When tetragonal CaPd2Si2 (I4/mmm) is calculated with DFT-r2SCAN, the interband ε2 (0.5 eV) is 53, the interband ε2 (0.75 eV) is 40, the interband ε2 (1 eV) is 30, the interband ε2 (1.25 eV) is 21, the interband ε2 (1.5 eV) is 17 and the interband ε2 (2 eV) is 9.8.
When orthorhombic Cu3Zn2Al8 (Cmmm) is calculated with DFT-r2SCAN, the interband ε2 (3 eV) is 21 and the interband ε2 (5 eV) is 4.3.
We ran DFT-r2SCAN on cubic NbFe2 (Fd-3m) and found that its interband ε2 (0.5 eV) is 61, its interband ε2 (0.75 eV) is 49, its interband ε2 (1 eV) is 42, its interband ε2 (1.25 eV) is 40, its interband ε2 (1.5 eV) is 28 and its interband ε2 (2 eV) is 30.
We ran DFT-r2SCAN on YPdAuSi2 (I-4m2) and found that its interband ε2 (0.5 eV) is 13, its interband ε2 (0.75 eV) is 23, its interband ε2 (1 eV) is 22, its interband ε2 (1.25 eV) is 18, its interband ε2 (1.5 eV) is 15 and its interband ε2 (2 eV) is 15.
We ran DFT-r2SCAN on tetragonal Ba2Cu3InGe4 (P-4m2) and found that its interband ε2 (3 eV) is 16 and its interband ε2 (5 eV) is 7.7.
When tetragonal CrRuZn (I4mm) is calculated with DFT-r2SCAN, the interband ε2 (0.5 eV) is 31, the interband ε2 (0.75 eV) is 54, the interband ε2 (1 eV) is 28, the interband ε2 (1.25 eV) is 28, the interband ε2 (1.5 eV) is 29 and the interband ε2 (2 eV) is 34.
We ran r2SCAN+rVV10 on CaGa2Sb2 (P63/mmc) and found that its interband ε2 (0.5 eV) is 0.06, its interband ε2 (0.75 eV) is 0.19, its interband ε2 (1 eV) is 0.74, its interband ε2 (1.25 eV) is 1.6, its interband ε2 (1.5 eV) is 2.8 and its interband ε2 (2 eV) is 8.2.
When orthorhombic LaYRu2Zn (Imm2) is calculated with DFT-r2SCAN, the interband ε2 (0.5 eV) is 50, the interband ε2 (0.75 eV) is 41, the interband ε2 (1 eV) is 46, the interband ε2 (1.25 eV) is 27, the interband ε2 (1.5 eV) is 23 and the interband ε2 (2 eV) is 19.
When orthorhombic Sc2Mg3Zr2 (Cmmm) is calculated with DFT-r2SCAN, the interband ε2 (3 eV) is 11 and the interband ε2 (5 eV) is 3.3.
When orthorhombic PdAu2Zn8 (Imm2) is calculated with DFT-r2SCAN, the interband ε2 (3 eV) is 11 and the interband ε2 (5 eV) is 3.8.
We ran DFT-r2SCAN on monoclinic Mg8Ir2In (Cm) and found that its interband ε2 (0.5 eV) is 108, its interband ε2 (0.75 eV) is 62, its interband ε2 (1 eV) is 42, its interband ε2 (1.25 eV) is 30, its interband ε2 (1.5 eV) is 23 and its interband ε2 (2 eV) is 18.
When rhombohedral SrCuF6 (R-3m) is calculated with DFT-r2SCAN, the interband ε2 (3 eV) is 2.8 and the interband ε2 (5 eV) is 1.8.
We ran DFT-r2SCAN on tetragonal YCuAs2 (P4/nmm) and found that its interband ε2 (3 eV) is 13 and its interband ε2 (5 eV) is 7.6.
We ran DFT-r2SCAN on tetragonal MgNbRh2 (I4/mmm) and found that its interband ε2 (0.5 eV) is 36, its interband ε2 (0.75 eV) is 33, its interband ε2 (1 eV) is 27, its interband ε2 (1.25 eV) is 27, its interband ε2 (1.5 eV) is 29 and its interband ε2 (2 eV) is 24.
We ran DFT-r2SCAN on orthorhombic La5PtGe2 (Pbam) and found that its interband ε2 (3 eV) is 11 and its interband ε2 (5 eV) is 9.1.
When orthorhombic Zr2PtN (Cmcm) is calculated with DFT-r2SCAN, the interband ε2 (3 eV) is 11 and the interband ε2 (5 eV) is 9.3.